First-principles data

orthorhombic TiTaGeSi3 in No. 21
functional: PET-OMat-S (machine-learned potential)
remark: without LO-TO splitting
highest zone-center phonon frequency: 392 cm-1

PtNi3 in Pm-3m, on the lattice of MnNi3
functional: r2SCAN+rVV10
remark: doubtful
mean Fermi velocity: 2.625 10⁵ m/s

trigonal ordered Sc0.5Al0.5N in No. 156
functional: GGA-PBE
remark: without LO-TO splitting
highest zone-center phonon frequency: 656 cm-1

trigonal ordered W0.25Mo0.75SSe in No. 156, +2% biaxial strain parallel to (0001)
functional: r2SCAN+D3(BJ)
remark: doubtful: the gap is so narrow that the bands may be inverted
mean electron effective mass: 0.55 m_e